Computed values

We ran PBEsol ΔSCF on r²SCAN+rVV10 geometries on a surface Zn atom (bonded to 3 O, and to O of the adsorbate; 1.2 Å below the adsorbate-free surface's top heavy atom) beside the adsorbed product of the step O-SnCl3* + H2O → O-SnCl2(OH)* + HCl (earlier: SnCl4 binds at O-H and loses Cl as HCl) on ZnO(0001) (wurtzite, hydroxylated, 5.6 bridging OH/nm²) (areal coverage of 0.92 per square nanometer) (remark: its lab check passed, but had no case like this; the slab has an unscreened polarization field; the slab's own field lowers the top's lines by roughly 0.2 eV against the substrate's; the product may have lower forms) and found that its core-level Zn 2p3/2 binding-energy shift (relative to the substrate's own line) is 0.19 eV.